r2SCAN+rVV10 predicts that BCl3 adsorbed on amorphous HfO2 film surface with an areal OH density of 6.7/nm² (1.19 nm² cell) (remark: includes a surface proton's move; one patch of a glass that a learned potential made) has a shortest distance from the molecule's B to the surface's O of 1.40 Å, a shortest distance from the molecule's Cl to the surface's Hf of 2.83 Å, a shortest distance from the molecule's Cl to the surface's H of 2.05 Å, an elongation of the molecule's most stretched B-Cl bond on adsorption of 13 % and a net Bader charge of the adsorbed molecule of 0.00 e.